Calculated properties

LAK on r²SCAN geometries run on amorphous In-Ga-Zn oxide (In:Ga:Zn = 2:2:1), O atom (bonded to 1 In, 1 Ga and 1 Zn at 1.84 to 2.11 Å), defect-free, quenched sample 8 (remark: such values missed their lab check; a learned potential made the glass) finished: quadrupole coupling C_Q of ¹⁷O = 4.39 MHz
RPBE//r²SCAN+rVV10 run on Si(111) with a full layer of F, one on each top Si atom, etch step F2(g) → F (on a further Si) + F (on its neighbour Si and a further Si), with the surface's Si-Si parted (the first reaction of F2 near the Si-Si back bond of (*Si)3SiF), 1.15 nm² slab cell (remark: r2SCAN+rVV10 missed its lab check on barriers; another bond may react more easily) finished: activation barrier (from the adsorbed state) = 0.46 eV, transition-state energy (relative to the separated reactants) = 0.55 eV, reverse barrier = 5.08 eV, overall barrier (largest rise from any state to a later one) = 0.55 eV
B3LYP-D4/C-PCM with no outer waters run on [NbF5(OH)]- in aqueous media, octahedral coordination, spin singlet finished: shortest bond length from Nb to F = 1.933 Å, longest bond length from Nb to F = 1.953 Å, bond length from Nb to hydroxide = 1.862 Å
rev-vdW-DF2 run on the reaction Al(Me-amd)(C2H5)2* → Al(C2H5)2* + Me-amd* on Al/Sc-terminated Al3Sc(111), Me-amd: N,N'-dimethylacetamidinate finished: Al-N distance in the transition state (breaking bond) = 2.91 Å, magnitude of the transition state's imaginary frequency (rigid slab) = 78 cm-1, net Bader charge on the adsorbate in the transition state = -0.90 e, zero-point correction to the forward barrier = -0.05 eV
RPBE run on diffusion of the Si self-interstitial in bulk NiSi2 (remark: the same calculation in r2SCAN missed its lab check; the defect's lowest form includes an antisite, and might come apart) finished: migration barrier = 0.88 eV
PBE0-D3(BJ)//ωB97X-D3(BJ) run on gas-phase reaction MoO2Br2 + SiH(OSiH3)3 → MoO2(Si(OSiH3)3)Br + HBr, second reactant: a molecular model of a hydride; surface modeled: silica (remark: not checked against measurements; another of the model's groups binds in the highest saddle, which may lie too low) finished: activation enthalpy at 298 K (from separated reactants, singlet path) = 137.0 kJ/mol
r²SCAN+rVV10//rev-vdW-DF2 run on the reaction cyclo[CCCHCHCH]* → CCHCHCHC* on Ru/Si-terminated CsCl-type RuSi(110) (remark: not checked against measurements) finished: reaction energy (each species adsorbed separately) = -0.03 eV
HSE06 hybrid DFT run on zinc-blende Si0.5Ge0.5 (space group F-43m, No. 216), Si vacancy next to interstitial H (V_Si–H_i), an ordered alloy, charge -1, spin 1, about C3v symmetry, nucleus: Si with 4 Ge at 2.40 to 2.41 Å, 6.19 Å from the atom with the most spin, mean of 6 alike finished: net spin on the atom (in its Voronoi cell) = 0.017 electrons, net s spin on the atom (in its PAW sphere) = 0.001 electrons, net p spin on the atom (in its PAW sphere) = 0.007 electrons
r2SCAN meta-GGA run on polar orthorhombic (Pca21) HfO2 with Y on 6.25% of the cation sites, compensating vacancies on 1.56% of the O sites and uncompensated vacancies on 1.56% of the O sites, stress-free, one quasi-random Hf30Y2O62 cell, uniform polarization reversal through the tetragonal structure (remark: not checked against measurements) finished: switching barrier = 72.4 meV per formula unit, energy of the reversed state relative to the start, with the dopants left in place = 26.0 meV per formula unit, spontaneous polarization (half the charge switched along c) = 47.6 μC/cm²
optB88-vdW//PBE0-D3(BJ) run on gas-phase reaction Rh(EtCp)(cod) → Rh(cyclo[C(CH2)CHCHCHCH])(cod) + CH3, cod: 1,5-cyclooctadiene (remark: not checked against measurements) finished: reaction enthalpy at 298 K = 304.2 kJ/mol
r²SCAN+rVV10 run on polar orthorhombic (Pca21) Hf0.5Zr0.5O2 with Ca on 3.12% of the cation sites and compensating vacancies on 1.56% of the O sites, (111) layer, +1% biaxial strain, one quasi-random Zr16Hf15CaO63 structure, lowest polarization-inversion path found with no constraint on the path, 32 formula units (remark: not checked against measurements) finished: switching barrier = 36.2 meV per formula unit
r²SCAN + T-matrix and Boltzmann transport run on sapphire (aluminum(III) oxide), C atom occupying an O lattice site (C_O), orientationally averaged, 1×10²⁰ cm⁻³ defects in the +4 charge state, C displaced on relaxation into an interstitial–vacancy-like pair, without phonon–carrier scattering (remark: this method missed its lab check on dopants that give free carriers; the defect's scattering is probably a little low) finished: lattice thermal conductivity at 300 K (with only the defect's force-constant change) = 25.5 W/(m K)
r²SCAN+rVV10 run on initially unpassivated ruthenium (10-10) surface with oxygen adsorbed to an areal density of 13.1 atoms/nm², removal of one surface atom as Ru(g), 0.92 nm² slab cell (remark: not checked against measurements; an upper bound; r2SCAN+rVV10's magnetism here may be an artefact) finished: removal energy (at the easiest site found, with any ligands taken from the surface) = 7.49 eV
RPBE run on single Co adatom on 1 ML pseudomorphic Co/Cu(100) (remark: the same calculation in r2SCAN+rVV10 missed its lab check on metal adatoms; the added element's arrangement is assumed) finished: adsorption energy from the free atom (negative if bound) = -4.093 eV
HSE06 hybrid DFT run on monoclinic indium gallium zinc oxide (space group P2/m, No. 10), Sn atom occupying a Ga lattice site next to the Ga vacancy (Sn_Ga–V_Ga), Ga and Zn ordered in rows, charge -1, spin 1/2, about C1 symmetry, nucleus: Ga with 5 O at 1.85 to 2.21 Å, 1.88 Å from the atom with the most spin (remark: this charge is never the stable one; the isotropic part lacks core polarization) finished: isotropic ⁶⁹Ga hyperfine coupling a = -91.5 MHz, axial ⁶⁹Ga hyperfine coupling b (A∥ = a + 2b) = -0.81 MHz
rev-vdW-DF2 run on hydroxylated monoclinic HfO2(-111), with 2.3 terminal OH and 2.3 bridging OH per nm², band of the skeletal bend at Mo bonded to five C and O (mixed with the skeletal bend at O bonded to C and Hf; the highest in wavenumber of 3 such; one mode per cell) at the reacting site after the step Mo(CO)6 → Mo(CO)5* + CO, 1.3 nm² cell (remark: not checked against measurements; the product may have lower forms) finished: infrared intensity (per cell, field normal to the surface) = 37 km/mol
r²SCAN+rVV10//rev-vdW-DF2 run on reaction 33/2 Mo(s) + MoHCp(CO)3(g) → 8 Mo2C(s) + 3/2 MoO2(s) + 3 H2(g) (remark: this method missed its lab check, putting depositions too far uphill) finished: electronic reaction energy = -9.44 eV, reaction free energy with each gas at 1 bar (200 °C) = -10.58 eV, reaction free energy with each gas at 1 bar (300 °C) = -10.65 eV, reaction free energy with each gas at 1 bar (400 °C) = -10.75 eV
ωB97M-V//ωB97X-D3(BJ) run on gaseous Nb(NH2)2⁺, triplet, cation of: diamidoniobium (remark: the singlet is spin-contaminated, so the true gap is probably about twice this) finished: electronic energy of the singlet relative to the triplet = 0.25 eV
transition-state theory on CCSD(T)//PBE0-D3(BJ) run on gas-phase reaction HfCl3(NHtBu) → HfCl3(NH2) + Me2C=CH2 (remark: not checked against measurements) finished: log10 of the high-pressure rate constant in s⁻¹ (200 °C) = -16.4, log10 of the high-pressure rate constant in s⁻¹ (300 °C) = -11.0, log10 of the high-pressure rate constant in s⁻¹ (400 °C) = -7.2
r²SCAN + transition-state theory with a kT/h prefactor run on near-interface regular Zn–O bond, a-HfO2 on a-InGaZn4O7, 0.2 Å into the amorphous HfO2 from interface 1, total charge 0, reaction: among the atoms of Zn-O + H2O, a step that breaks O-Hf and O-H and forms Ga-O, Zn-O, Zn-O, O-Hf and O-H (remark: one path at one site in one model; a more direct path may be much lower; not checked against measurements) finished: log10 of the zero-point-corrected forward rate per second (at 125 °C) = 4.6, log10 of the zero-point-corrected forward rate per second (at 400 °C) = 8.3
DFT (PBEsol) run on orthorhombic antipolar HfO2 (space group No. 61, Pbca) containing aluminum on 6.25% of its cation sites and charge-balancing oxygen vacancies on 1.56% of its O sites, coherent with the (001) plane of the polar phase at +3% biaxial strain, in its own most stable orientation, one SQS supercell (Hf30Al2O63) (remark: not checked against measurements) finished: energy relative to the monoclinic film = 116.0 meV per formula unit
r²SCAN-D4//ωB97X-D3(BJ) run on electron-attachment-induced cleavage of vapor-phase RuCl2(NH2) into neutral RuCl(NH2) and the atomic chlorine anion (remark: not checked against measurements) finished: thermochemical threshold energy at 0 K = -0.25 eV
PBEsol + Boltzmann transport with a constant mean free path run on orthorhombic In3Pd5 (space group Pbam, No. 55), r2SCAN cell and atomic positions, with b > a > c (remark: not checked against measurements) finished: transverse orbital magnetoresistance Δρ/ρ (averaged over three axes, with field times mean free path at 100 T nm) = 4.7 %, transverse orbital magnetoresistance Δρ/ρ (averaged over three axes, with field times mean free path at 1000 T nm) = 79 %, longitudinal orbital magnetoresistance Δρ/ρ (averaged over three axes, with field times mean free path at 100 T nm) = 3.5 %, longitudinal orbital magnetoresistance Δρ/ρ (averaged over three axes, with field times mean free path at 1000 T nm) = 39 %
HSE06 hybrid DFT run on interstitial H near the interface of amorphous HfO2 on amorphous InGaZnO4, 3.7 Å into the amorphous HfO2 from interface 2, bonded to 1 O at charge +1, bonded to 2 Hf at charge -1 (remark: one site in one model) finished: net spin moment (charge state +1) = 0.00 μB, length of the H atom's shortest bond, to O (charge state +1) = 0.964 Å, intrinsic atomic orbital (IAO) charge of the H atom (charge state +1) = 0.36 e
r2SCAN meta-GGA run on a-In–Ga–Zn–O with cation ratio In:Ga:Zn = 1:3:6, O atom (of a hydroxyl; neighbours Zn at 2.02 Å (which has 5 O), Zn at 2.08 Å (4 O), In at 2.41 Å (3 O); H at 0.976 Å; 0.98 Å from the defect) at interstitial H (charge -1; as a hydroxyl; nearest metals Zn at 2.4 Å, Zn at 2.4 Å, In at 2.6 Å, Zn at 2.7 Å and Zn at 2.7 Å) (remark: such values missed their lab check; a learned potential made the glass; metals trap two of the electrons, and in HSE06 such forms are almost never as stable as charge +1) finished: quadrupole coupling C_Q of ¹⁷O = -5.98 MHz, field-gradient asymmetry η = 0.27
HSE06 on r²SCAN+rVV10 geometries run on Y-substituted m-phase Hf0.5Zr0.5O2 (P21/c) with an Y cation fraction of 6.25% and a compensating O-vacancy fraction of 1.56%, coherent with the (111) plane of the polar phase at +2% biaxial strain, in its own most stable orientation, one SQS supercell (Hf15Zr15Y2O63) (remark: not checked against measurements) finished: highest filled level relative to the polar Pca21 film's (aligned at the anions) = -0.17 eV, lowest empty level relative to the polar Pca21 film's (aligned at the anions) = 0.12 eV
r²SCAN+rVV10 run on clean (110) surface of molybdenum, C atom (bonded to 3 H and In, and to Mo of the surface) of intact adsorbed InMe3, at a coverage of 0.89/nm² (remark: partly dissociated, with a bond stretched by over 18%; at best metastable, as a reacted form is lower) finished: shortest bond length C-H = 1.09 Å, longest bond length C-H = 1.14 Å, bond length C-In = 2.58 Å, bond length C-Mo (to the surface) = 2.21 Å, height above the adsorbate-free surface's top heavy atom = 2.4 Å
scalar-relativistic r²SCAN run on V + Te system (two neutral atoms in free space), lowest electronic state identified finished: energy of the next electron configuration found above the lowest (0.3 Å apart) = 0.47 eV, energy of the next electron configuration found above the lowest (0.6 Å apart) = 0.99 eV, energy of the next electron configuration found above the lowest (0.7 Å apart) = 0.16 eV, energy of the next electron configuration found above the lowest (0.8 Å apart) = 0.90 eV, energy of the next electron configuration found above the lowest (1 Å apart) = 0.39 eV, energy of the next electron configuration found above the lowest (1.1 Å apart) = 0.20 eV
HSE06 on r²SCAN geometries run on amorphous In-Ga-O with In:Ga = 3:1, Ga atom (bonded to 4 O; 3.15 Å from the defect) at interstitial H (charge -1; as a hydroxyl; nearest metals In at 2.6 Å, Ga at 2.8 Å, Ga at 2.8 Å, In at 2.9 Å and Ga at 3.0 Å) (remark: such values missed their lab check; a learned potential made the glass; it may ionize in a larger cell; metals trap two of the electrons, and in HSE06 such forms are almost never as stable as charge +1) finished: quadrupole coupling C_Q of ⁷¹Ga = 23.2 MHz
PBE0-D3(BJ)//ωB97X-D3(BJ) run on gas-phase dissociative ionization e⁻ + WCp(CO)2(NO) → WCp(CO)(NO)⁺ + CO + 2 e⁻ (remark: not checked against measurements) finished: thermochemical threshold energy at 0 K = 9.87 eV
PBE0-D3(BJ)/SMD//B3LYP-D4 run on HCl-induced Si–Si bond scission in the silicon model cluster SiH(SiH3)2–SiH3 in the aqueous phase, direct reaction with 1 M pre-associated etchant without forming an adduct, 3 extra explicit solvent waters (remark: this method missed its lab check) finished: Gibbs energy of the reactant complex relative to the separated reactants (25 °C) = 30.6 kJ/mol, Gibbs energy of the transition state relative to the separated reactants (Si-Cl forms, Si-Si breaks and H transfer, 25 °C) = 141.8 kJ/mol, Gibbs energy of the product complex relative to the separated reactants (25 °C) = 7.7 kJ/mol
rev-vdW-DF2//r²SCAN+rVV10 run on Si(OEt)4 adsorbed on bare Ge(100), with buckled dimers (p(2×2)), coverage 0.78 per nm², intact (remark: the same calculation in r2SCAN+rVV10 missed its lab check) finished: adsorption energy (negative if bound) = -1.06 eV